Calculated properties

- Sc$_{3}$Al$_{2}$N$_{5}$ (I4/mmm, #139): BLYP (remark: doubtful: it includes the strain energy of another functional's geometry) E$_{form}$ -1.75 eV/atom